InTe-II | PBEsol+SOC | average DOS within approximately ±0.2 eV of the Fermi level 0.506 states/eV per atom | Fermi velocity averaged over the Fermi surface 9.183 10⁵ m/s
Ba2BiTaO6 (I4/m) | DFT-LDA (remark: without LO-TO splitting) | highest-frequency Γ mode without LO–TO splitting 783 1/cm